crystal  case  method  result
the transition state in the aqueous cleavage of the Si-Ge bond of Si(GeH3)(OH)2-GeH3 (a cluster model of SiGe) by water  no further explicit waters, etchant at 1 mol/L, direct path with no adduct; at this point: Si-O forms, Si-Ge breaks and H transfer  B3LYP-D4/C-PCM  silicon–germanium separation along the bond to the leaving group 3.174 Å; imaginary frequency magnitude 144 cm-1; incipient Si–O bond length 1.810 Å; entering group–reaction centre–leaving group angle 75 degrees
the intermediate in the aqueous oxidation of the Si-Ge bond of Si(GeH3)(SiH3)(OH)-GeH3 (a cluster model of SiGe) by peracetic acid  3 further explicit waters, etchant at 1 mol/L, multistep oxidation; at this point: adduct  B3LYP-D4/C-PCM  silicon–germanium separation along the bond to the leaving group 2.427 Å
TS2 for Si–Ge cleavage in Si(OH)2F-GeH3 (SiGe cluster model) by F⁻ in water  3 further explicit waters, etchant at 1 mol/L, associative path; at this point: Si-Ge breaks  B3LYP-D4/C-PCM  silicon–germanium separation along the bond to the leaving group 3.156 Å; imaginary frequency magnitude 118 cm-1
the second intermediate in the aqueous cleavage of the Si-Ge bond of SiH2F-GeH3 (a cluster model of SiGe) by F⁻  3 further explicit waters, etchant at 1 mol/L, associative path; at this point: with the bond broken and a new group on the center  B3LYP-D4/C-PCM  silicon–germanium separation along the bond to the leaving group 3.885 Å